With rev-vdW-DF2, we obtain for clean NiSi(010) with adsorbed SiH₂I₂, face indexed in Pnma with b the shortest axis (associative (non-dissociative) adsorption at 0.89 nm⁻²) (remark: may include a relaxation of the slab itself; partly dissociated, with a bond stretched by over 18%; the thin slab distorts; the surface is metastable, as it has a lower form; at best metastable, as a reacted form is lower in r2SCAN+rVV10) a shortest bond from adsorbate I to surface Si of 2.64 Å.